Simulation summary

PET-MAD-S 1.6 (machine-learned potential) predicts that the point defect V_C (q = 0) (next to 4 Hf and 2 Zr) in ordered Hf0.2Zr0.8C (I4/mmm, no. 139) (50-atom cell, from the pure elements) has a formation energy E_f of 1.11 eV.

PET-OMat-S (machine-learned potential) predicts that a neutral H interstitial in Hf2ZrPd9 (P4/mmm) (24-atom cell, from the pure elements) has a formation energy E_f of 0.65 eV.

r2SCAN predicts that the point defect V_Ca (q = 0) (8-fold site) in Ca3YPt4 (I4/mmm, no. 139) (32-atom cell, from the pure elements) (remark: doubtful) has a formation energy E_f of 3.32 eV.

SevenNet-0 (machine-learned potential) gives a neutral Ge vacancy (9-fold site) in Ca5Ge3H (I4/mcm) (36-atom cell, from the pure elements) a formation energy E_f of 1.36 eV.

PBEsol predicts that the point defect V_As (q = 0) in Y4GaAsS2 (P2/m, no. 10) (32-atom cell, from the pure elements) has a formation energy E_f of 3.30 eV.

PET-OMat-S (machine-learned potential) gives a neutral As-on-Sb antisite in Al4P2AsSb (Amm2) (48-atom cell, from the pure elements) a formation energy E_f of -1.01 eV.

LAK gives the point defect Ag_Mg (q = 0) (next to 6 Ag and 2 Mg) in Mg4Ag3 (R-3, no. 148) (28-atom cell, Ag-rich) (remark: doubtful: it includes the strain energy of another functional's geometry) a formation energy E_f of 0.04 eV.

PBEsol predicts that the point defect Ta_Li (q = 0) in LiSr3TaO6 (R-3c, no. 167) (44-atom cell, from the pure elements) has a formation energy E_f of 3.65 eV.

r2SCAN-L gives the point defect V_Ga (q = 0) (site 2 of 3) in MgY4Ga3 (P4/mmm, no. 123) (32-atom cell, from the pure elements) (remark: doubtful: it includes the strain energy of another functional's geometry) a formation energy E_f of 2.41 eV.

r2SCAN predicts that a neutral N-on-P antisite (site 1 of 4) in Al6NP4As (Pm) (24-atom cell, from the pure elements) has a formation energy E_f of 0.24 eV.

SevenNet-l3i5 (machine-learned potential) gives the point defect Sn_Te (q = 0) (site 3 of 3) in ordered Sn0.8Ge0.2Te (C2/m, no. 12) (30-atom cell, from the pure elements) a formation energy E_f of 0.80 eV.

MACE-MPA-0 (machine-learned potential) predicts that the point defect Ga_Sb (q = 0) in In2GaPSb2 (I-4m2, no. 119) (30-atom cell, from the pure elements) has a formation energy E_f of 0.62 eV.